Sb29Ge17Te54 glass was studied in r²SCAN with HSE06's shift (remark: a learned potential made the glass), where its refractive index at 1550 nm equals 5.171.
Within r²SCAN with HSE06's shift, Sb38Ge27S35 glass (remark: a learned potential made the glass) is found to have a refractive index at 1550 nm of 4.325.
amorphous Ge49Ga19Se32 was studied in r²SCAN with HSE06's shift (remark: a learned potential made the glass), where its refractive index at 1550 nm equals 4.075.
Ge29In19As10Te42 glass was studied in r²SCAN with HSE06's shift (remark: a learned potential made the glass), where its refractive index at 1550 nm equals 4.644.